According to rVV10, monoclinic SnZrS4 (P2/m, No. 10) (remark: without LO-TO splitting) has a highest phonon wavenumber at q = 0 (without LO–TO splitting) of 310 cm⁻¹. At the HISS level, TaNbCTe2 (C2/m) shows a calculated band gap of 0.00 eV. According to r2SCAN, tetragonal AlIr2ZrCa (I-4m2, No. 119) has a lattice constant a of 4.221 Å, a c-axis length of 11.34 Å, a crystallographic density Dx of 8.920 g/cm³ and a mean NN distance of 2.719 Å. According to HSE06, monoclinic Cd2ZnIr3Sr6 (Cm, No. 8) has a density of states N(E) averaged over approximately EF ± 0.4 eV of 0.523 states/eV per atom and a ΔH_mix relative to Sr2IrZn (R3m) and Sr2IrCd (R3m) of -2.318 meV per atom. According to PET-OMat-S (machine-learned potential), orthorhombic ordered YPd2Sn0.5Si1.5 (Amm2, No. 38) (remark: without LO-TO splitting) has a highest phonon wavenumber at q = 0 (without LO–TO splitting) of 416 cm⁻¹. According to r2SCAN, monoclinic Zn3Hg2MgS6 (Cm, No. 8) has an average distance d_avg from Zn to the 4 nearest atoms of 2.346 Å. At the HSE06+D3(BJ) level, Po3TeCl4 (Cm) shows a calculated band gap of 1.22 eV. According to PBEsol, monoclinic Sn6S3TeSe2 (Cm, No. 8) has a calculated band gap of 0.00 eV. According to LDA, monoclinic Al2GaBP4 (Pm, No. 6) has a cell volume per atom of 17.6 A^3/atom. According to r2SCAN, tetragonal Al2CO (aluminum monoxycarbide) (I-42d, No. 122) (ε = +2% along [100], all other strain components zero) has a calculated min. direct gap of 2.720 eV. According to PBEsol, tetragonal Pb4CGe3 (P-4m2, No. 115) has a density of states N(E) averaged over approximately EF ± 0.2 eV of 0.253 states/eV per atom, a GH of 18.45 GPa, a modulus of elasticity (Hill average) of 49.17 GPa, a c11 of 69.91 GPa, a c12 of 38.33 GPa and a c13 of 39.65 GPa. According to PBEsol, orthorhombic Pd2InMg4Sr (Immm, No. 71) (remark: doubtful: the cell and its end members may not have kept one structure) has a ΔH_mix relative to SrMg5Pd2 (Immm) and SrIn5Pd2 (Immm) of -15.11 meV per atom. At the HSE06 level, triclinic AlGe (P-1, No. 2) (remark: doubtful) shows a calculated band gap of 0.30 eV. At the mBEEF level, cubic SnCu4Ca (F-43m, No. 216) shows a cell volume per atom of 15.6 A^3/atom. At the HSE06+D3(BJ) level, triclinic Al2AgCuC2O2Cl8 (P1, No. 1) shows a calculated band gap of 5.41 eV. At the PBEsol level, monoclinic In3Y6PN2 (C2/m, No. 12) (in the unit cell of Sc6In3PN2) (remark: without LO-TO splitting) shows a highest phonon wavenumber at q = 0 (without LO–TO splitting) of 502 cm⁻¹.